Calculated properties

Compound & Space group & Method & Result \\
\hline
Hf2CoRh & P4/mmm & r²SCAN & formation enthalpy -0.65 eV atom⁻¹ \\
C8H8Cl2N4Zn & Ccce & HSE & calculated minimum direct band gap 3.60 eV; calculated energy gap including spin-orbit interaction 3.60 eV \\
Li2H2Te & Immm & HSE & calculated band gap 3.76 eV \\
FrRbHgF4 & I4mm & r²SCAN & shortest Hg–F distance 2.23 angstrom; shortest Fr–F distance 2.87 angstrom; shortest Rb–F distance 2.90 angstrom \\